Computed values

- RbLiH2Br2Cl2 [C2, #5]: AM05 (remark: doubtful) hole effective mass (harmonic mean over directions) 1.645 m_0
- MgNi2Si2 [I4/mmm, #139], (100) facet, 5.7 Å thick film: hybrid DFT (HSE06) workfunction 4.48 eV
- MnFe2Ni4Ga [Amm2, #38]: DFT (r2SCAN) V/N 11.8 Å^3/atom
- Ti3NbN4 [Pm-3m, #221], zirconium substituting for titanium, site fraction 1/12: DFT (r2SCAN) electronic density of states near the Fermi level (within about 0.4 eV) 0.427 states/eV per atom
- SnGe4C [Cm, #8], (010) facet, 7.6 Å thick film: hybrid DFT (HSE06) electron affinity χ 4.15 eV
- orthorhombic CuGeO3 [Pmma], V substituting for Ge, 1 in 8: DFT (LDA) (remark: not the ground state; doubtful) M_tot per cell 0.000 μB, largest atomic spin magnetic moment 0.000 μB
- Hf3Zr5N8 [P-1, #2], oxygen substituting for nitrogen (site 2 of 4), site fraction 1/16: SevenNet-0 (machine-learned potential) energy of substitution -1.17 eV
- B20 NiSi [P213], Mn substituting for Si, 1 in 16: DFT (r2SCAN) electronic density of states near the Fermi level (within about 0.4 eV) 0.331 states/eV per atom, spin polarisation of the electronic states near the Fermi level -11.56 %, M_tot per cell 4.325 μB, largest atomic spin magnetic moment 3.733 μB
- Y2CoAg [P4/mmm, #123], (110) facet, 4.7 Å thick film: hybrid DFT (HSE06) (remark: doubtful: it includes the strain energy of another functional's geometry) surface energy σ 1.16 J/m^2
- KLiHgF6 [P312, #149]: HSEsol (remark: doubtful: the average over energy may be far from the value at the Fermi level itself, and can even change the other way) electronic density of states near the Fermi level (within about 0.4 eV) 0.567 states/eV per atom
- Zr2Co2Cu [P4/mbm, #127], (101) facet, 12.2 Å thick film: DFT (r2SCAN) electronic density of states near the Fermi level (within about 0.2 eV) 0.840 states/eV per atom
- 8H-SiC [P63mc]: HSE03 calculated largest E_g near the Fermi energy 2.457 eV, calculated highest occupied to lowest unoccupied eigenvalue gap 2.457 eV; vs lab value: band gap 2.86 eV (8H, indirect, exciton gap)
- NiAgZn4, (100)-cut slab, ~13 Å thick ({001} of the parent tetragonal lattice), outermost Zn replaced by Cu: hybrid DFT (HSE06) workfunction 4.37 eV
- Ti3Sb [Pm-3m, #221], (111) facet, 7.1 Å thick film: DFT (LDA) electronic density of states near the Fermi level (within about 0.2 eV) 1.465 states/eV per atom
- YSeO3F [P21/m], (010) surface, 7.0 Å film: hybrid DFT (HSE06) calculated smallest direct gap 5.845 eV
- Na2MgAlF7 weberite: hybrid DFT (HSE06) calculated largest E_g near the Fermi energy 9.074 eV, calculated highest occupied to lowest unoccupied eigenvalue gap 9.074 eV